Calculated properties

According to DFT-r2SCAN, Ba3GaAlSi2 in Imm2 has a bulk modulus of 38 GPa. According to DFT-r2SCAN, TbZn2 in Imma has a bulk modulus of 72 GPa. According to DFT-r2SCAN, tetragonal TaVCo$_{2}$ in P4/mmm has a bulk modulus of 208 GPa. According to DFT-r2SCAN, Ti3P-type Ta$_{3}$Si has a bulk modulus of 221 GPa.